[HSE06 hybrid DFT] gallium nitride (GaN), (Li_Ga–F_i) defect complex, charge -2, spin 1/2, about Cs symmetry, nucleus: Ga with 4 N at 1.95 to 1.97 Å, 2.66 Å from the atom with the most spin (remark: the isotropic part lacks core polarization): A_iso(⁶⁹Ga) = -31.6 MHz, ⁶⁹Ga anisotropic hyperfine parameter b (A∥ = a + 2b) = 0.87 MHz